Computed values

OH-terminated amorphous HfO2 (6.7 OH nm⁻²), reaction O-H* + Hf(OtBu)4 → O-Hf(OtBu)3* + tBuOH (Hf(OtBu)4 = tetrakis(tert-butoxo)hafnium) at a full inhibitor layer of butanethiol (bound by BuSH + OH* → C4H9S* + H2O; 3.3 per nm²), less one molecule per cell,, cell footprint 1.19 nm², gas pressure set to 10 Pa; transition-state theory on HSE06-D3(BJ)//r2SCAN+rVV10 (remark: not checked against measurements; an unconfirmed saddle; crowded by its periodic images; one patch of a glass that a learned potential made; with estimated vibrations); Arrhenius parameter Ea for the rate constant from the adsorbed state at 250 °C 0.32 eV; log10(k/s⁻¹) from the adsorbed state at 250 °C 7.3
amorphous Ta2O5 with 4.7 OH per nm², reaction O-H* + Ru(C6H6)(chd) → O-Ru(C6H6)(chd·H)* (Ru(C6H6)(chd) = (benzene)(1,3-cyclohexadiene)ruthenium), 1.27 nm² cell, gas at 10 Pa; transition-state theory on r2SCAN+rVV10 (remark: this method missed its lab check on sticking probabilities; a lower path may exist; one patch of a glass that a learned potential made; the slab has a lower form); Arrhenius parameter Ea for the rate constant from the adsorbed state at 250 °C 0.49 eV; log10 A (s⁻¹), reaction from the adsorbed state, 250 °C 12.5; log10(k/s⁻¹) from the adsorbed state at 250 °C 7.7; lg(rf / s⁻¹) per site, reverse reaction excluded, T = 250 °C 4.0
clean Ru(0001), reaction [C4H10O3P]H* + HfCp(NMe2)3 → [C4H10O3P]Hf(C5H5)(NMe2)2* + HNMe2 (HfCp(NMe2)3 = (cyclopentadienyl)tris(dimethylamido)hafnium) at a full inhibitor layer of butylphosphonic acid (bound by BuPO3H2 → PC4H10O3* + ½ H2; 5.7 per nm²), cell footprint 1.57 nm², gas pressure set to 10 Pa; transition-state theory on rev-vdW-DF2//r2SCAN+rVV10 (remark: not checked against measurements; from a constrained structure, not a true saddle; its electronic state is in doubt; the reference layer relaxed to a lower form; with estimated vibrations); Arrhenius parameter Ea for the rate constant from the adsorbed state at 250 °C 6.41 eV; log10(k/s⁻¹) from the adsorbed state at 250 °C -53.4; log10 of the probability of reaction per gas-surface collision at 250 °C -67.1
a-Si3N4 with 4.3 NH2/nm² and 4.3 NH/nm², reaction [C6H4N3]* + Mo(CO)6 → [C6H4N3]Mo(CO)5* + CO at a full inhibitor layer of benzotriazole (bound by benzotriazole + NH2* → C6H4N3* + NH3; 3.4 per nm²), less one molecule per cell,, cell footprint 1.16 nm², gas pressure set to 10 Pa; transition-state theory on r2SCAN+rVV10 (remark: not checked against measurements; an unconfirmed saddle; its edge-sharing tetrahedra may be unusually reactive; one patch of a glass that a learned potential made; the slab has a lower form; with estimated vibrations); Arrhenius parameter Ea for the rate constant from the adsorbed state at 250 °C 1.40 eV; log10 A (s⁻¹), reaction from the adsorbed state, 250 °C 12.8; log10(k/s⁻¹) from the adsorbed state at 250 °C -0.7; decadic logarithm of the reverse reaction rate constant, k in s⁻¹, at 250 °C 9.2; log10 of the probability of reaction per gas-surface collision at 250 °C -11.6
clean Cu(111), reaction Hf(NMe2)4 → C8H23HfN4* + H* (by C-H scission; Hf(NMe2)4 = tetrakis(dimethylamido)hafnium) at a full inhibitor layer of trichloro(propyl)silane (bound by Si(nPr)Cl3 → SiC3H7Cl2* + Cl*; 2.0 per nm²), less one molecule per cell,, cell footprint 1.48 nm², gas pressure set to 10 Pa; transition-state theory on rev-vdW-DF2//r2SCAN+rVV10 (remark: not checked against measurements; the inhibitors move aside, over an unknown barrier; with estimated vibrations); Arrhenius parameter Ea for the rate constant from the adsorbed state at 250 °C 0.63 eV; log10(k/s⁻¹) from the adsorbed state at 250 °C 3.8; decadic logarithm of the reverse reaction rate constant, k in s⁻¹, at 250 °C 7.8; log10 of the probability of reaction per gas-surface collision at 250 °C -5.7
OH-terminated amorphous SiO2 (4.1 OH nm⁻²), reaction C3H9Si* + H2 → C3H10Si + H* at a full inhibitor layer of hexamethyldisilazane (bound by SiMe3(NHSiMe3) + H* → SiC3H9* + SiC3H11N; 2.8 per nm²), cell footprint 1.45 nm², gas pressure set to 10 Pa; transition-state theory on rev-vdW-DF2//r2SCAN+rVV10 (remark: r2SCAN+rVV10 missed its lab check on layers' densities and losses; one patch of a glass that a learned potential made; the slab has a lower form); Arrhenius parameter Ea for the rate constant from the adsorbed state at 250 °C 2.38 eV; log10(k/s⁻¹) from the adsorbed state at 250 °C -13.7; decadic logarithm of the reverse reaction rate constant, k in s⁻¹, at 250 °C -2.8; log10 of the probability of reaction per gas-surface collision at 250 °C -25.6
hydroxylated monoclinic ZrO2(-111), with 4.5 bridging OH per nm², reaction O-H* + Ru(tmm)(CO)3 → O-Ru(CO)3(tmm·H)* (Ru(tmm)(CO)3 = tricarbonyl(trimethylenemethane)ruthenium) at a full inhibitor layer of acetylacetone (enol) (bound by Hacac + OH* → C5H7O2* + H2O; 3.0 per nm²), less one molecule per cell,, 1.33 nm² cell, gas at 10 Pa; transition-state theory on ωB97M-V//r2SCAN+rVV10 (remark: not checked against measurements; the reference layer relaxed to a lower form; with estimated vibrations); Arrhenius parameter Ea for the rate constant from the adsorbed state at 250 °C 1.71 eV; log10(k/s⁻¹) from the adsorbed state at 250 °C -3.2; decadic logarithm of the reverse reaction rate constant, k in s⁻¹, at 250 °C 3.5; lg(rf / s⁻¹) per site, reverse reaction excluded, T = 250 °C -11.2
clean W(110), reaction Hf(NMe2)4 → C8H23HfN4* + H* (by C-H scission; Hf(NMe2)4 = tetrakis(dimethylamido)hafnium) at a full inhibitor layer of N,N-dimethylaniline (bound by PhNMe2 → C8H10N* + ½ H2; 2.0 per nm²), less one molecule per cell,, cell footprint 1.48 nm², gas pressure set to 10 Pa; transition-state theory on rev-vdW-DF2//r2SCAN+rVV10 (remark: not checked against measurements; with estimated vibrations); Arrhenius parameter Ea for the rate constant from the adsorbed state at 250 °C 0.44 eV; log10(k/s⁻¹) from the adsorbed state at 250 °C 8.8; decadic logarithm of the reverse reaction rate constant, k in s⁻¹, at 250 °C 2.0; log10 of the probability of reaction per gas-surface collision at 250 °C -6.5
clean Mo(110), reaction Ru(tmm)(CO)3 → C7H5O3Ru* + H* (by C-H scission; Ru(tmm)(CO)3 = tricarbonyl(trimethylenemethane)ruthenium) at a full inhibitor layer of pyridine (bound by pyridine → C5H4N* + ½ H2; 4.6 per nm²), less one molecule per cell,, cell footprint 1.54 nm², gas pressure set to 10 Pa; transition-state theory on optB88-vdW//r2SCAN+rVV10 (remark: not checked against measurements; the inhibitors move aside, over an unknown barrier; with estimated vibrations); Arrhenius parameter Ea for the rate constant from the adsorbed state at 250 °C 0.92 eV; log10(k/s⁻¹) from the adsorbed state at 250 °C 1.8; decadic logarithm of the reverse reaction rate constant, k in s⁻¹, at 250 °C 1.4; log10 of the probability of reaction per gas-surface collision at 250 °C -10.7
OH-terminated amorphous Al2O3 (7.2 OH nm⁻²), reaction O-H* + Ru(EtCp)2 → O-Ru(EtCp)* + EtCpH (Ru(EtCp)2 = bis(ethylcyclopentadienyl)ruthenium) at a full inhibitor layer of (dimethylamino)trimethylsilane (bound by SiMe3(NMe2) + H* → SiC3H9* + C2H7N; 2.7 per nm²), less one molecule per cell,, cell footprint 1.11 nm², gas pressure set to 10 Pa; transition-state theory on optB88-vdW//r2SCAN+rVV10 (remark: not checked against measurements; an unconfirmed saddle; one patch of a glass that a learned potential made; the slab has a lower form; with estimated vibrations); Arrhenius parameter Ea for the rate constant from the adsorbed state at 250 °C 2.72 eV; log10(k/s⁻¹) from the adsorbed state at 250 °C -14.3; decadic logarithm of the reverse reaction rate constant, k in s⁻¹, at 250 °C 1.2; log10 of the probability of reaction per gas-surface collision at 250 °C -21.9
clean Ge(100)-p(2×2) with buckled dimers, reaction B2H6 → B2H5* + H*, cell footprint 1.28 nm², gas pressure set to 10 Pa; transition-state theory on HSE06-D3(BJ)//r2SCAN+rVV10 (remark: r2SCAN+rVV10 missed its lab check on sticking probabilities; a lower path may exist; other bonds change too); Arrhenius parameter Ea for the rate constant from the adsorbed state at 250 °C 0.58 eV; log10(k/s⁻¹) from the adsorbed state at 250 °C 6.7; decadic logarithm of the reverse reaction rate constant, k in s⁻¹, at 250 °C -1.0; lg(rf / s⁻¹) per site, reverse reaction excluded, T = 250 °C 0.2
OH-terminated amorphous InGaZnO4 (6.9 OH nm⁻²), reaction aniline → NHPh* + H* (by N-H scission), cell footprint 1.16 nm², gas pressure set to 10 Pa; transition-state theory on ωB97M-V//r2SCAN+rVV10 (remark: r2SCAN+rVV10 missed its lab check on sticking probabilities; one patch of a glass that a learned potential made; the slab has a lower form; with estimated vibrations); Arrhenius parameter Ea for the rate constant from the adsorbed state at 250 °C 0.56 eV; log10(k/s⁻¹) from the adsorbed state at 250 °C 7.9; decadic logarithm of the reverse reaction rate constant, k in s⁻¹, at 250 °C 6.3; lg(rf / s⁻¹) per site, reverse reaction excluded, T = 250 °C 4.3